{"formula": "Be4Li4AsP3", "sg": "Imm2, no. 44", "xc": "DFT (PBEsol)", "bulk modulus [GPa]": 56}
{"formula": "BiTaNa2O6", "sg": "R3, no. 146", "xc": "SevenNet-l3i5+D3(BJ) (machine-learned potential)", "bulk modulus [GPa]": 132}
{"formula": "Fe2CdSiP", "sg": "I4mm, no. 107", "xc": "MACE-MPA-0 (machine-learned potential)", "bulk modulus [GPa]": 128}
{"formula": "B2 RhSc", "sg": "Pm-3m, no. 221", "xc": "DFT (PBEsol)", "bulk modulus [GPa]": 154}
{"formula": "ZnMgSe2", "sg": "I-42d, no. 122", "xc": "PET-OMAD-S (machine-learned potential)", "bulk modulus [GPa]": 53}
{"formula": "Mg2ScCu", "sg": "P4mm", "xc": "DFT (PBEsol)", "bulk modulus [GPa]": 54}
{"formula": "Ag2AuPt", "sg": "P4mm, no. 99", "xc": "EAM (force field)", "bulk modulus [GPa]": 129}
{"formula": "PtWZr6", "sg": "I4/mmm, no. 139", "xc": "HSE06 hybrid DFT", "bulk modulus [GPa]": 119}